DFT results

[r2SCAN] Ti3Mn2Si3 [Cmcm]: resistivity times mean free path along worst axis = 40.8 ×10⁻¹⁶ Ω m²
[r2SCAN] AgAu2Zn3 [Cmmm]: resistivity times mean free path along worst axis = 11.7 ×10⁻¹⁶ Ω m²
[r²SCAN+rVV10] La7BCl12 [R-3]: resistivity times mean free path along worst axis = 301 ×10⁻¹⁶ Ω m², spin polarisation of current = 92 %
[r2SCAN] Zr5Sn3Sb [P63/mcm]: resistivity times mean free path along worst axis = 44.4 ×10⁻¹⁶ Ω m²